Crystal & System & Theory & Remark & Thermochemical onset at 0 K [eV] \\
\hline
reaction SnHBr$_2$(g) + e⁻ → SnHBr(g) + Br⁻(g) & - & PBE0-D3(BJ)//ωB97X-D3(BJ) & not checked against measurements & -1.22 \\
reaction CF$_3$CO(g) + e⁻ → CF$_2$CO(g) + F⁻(g) & parent molecule: trifluoroacetyl radical & ωB97M-V//ωB97X-D3(BJ) & not checked against measurements & 0.50 \\
the gas-phase dissociative electron attachment e⁻ + Nb(O)H2 → NbH2⁻ + O & - & CCSD(T)//ωB97X-D3(BJ) & not checked against measurements; some of this molecule's thresholds have a large triples correction & 6.96 \\
gas-phase dissociative ionization e⁻ + ZnCl(dmae) → ZnCl⁺ + dmae + 2 e⁻ & dmae: 2-dimethylaminoethoxo & B2GP-PLYP-D3(BJ)//ωB97X-D3(BJ) & not checked against measurements & 13.30 \\
the gas-phase dissociative ionization e⁻ + Hdmamp → (CH3)2NCHC(CH3)2OH + H⁺ + 2 e⁻ & parent molecule: 1-dimethylamino-2-methyl-2-propanol & B2GP-PLYP-D3(BJ)//ωB97X-D3(BJ) & this method's mean absolute error is over its lab check's limit & 17.40 \\
gas-phase DI process e⁻ + TiCl(OH)$_2$ → 2e⁻ + TiCl(OH)⁺ + OH & - & PBE0-D3(BJ)//ωB97X-D3(BJ) & not checked against measurements & 12.32 \\
gas-phase dissociative electron attachment e⁻ + Al(vinyl)Cl → AlCl⁻ + C2H3 & - & PBE0-D3(BJ)//ωB97X-D3(BJ) & not checked against measurements & 1.61 \\
the gas-phase dissociative ionization e⁻ + GeH(OMe)2 → Ge(OMe)2⁺ (rearranged) + H + 2 e⁻ & - & CCSD(T)//ωB97X-D3(BJ) & not checked against measurements & 10.08 \\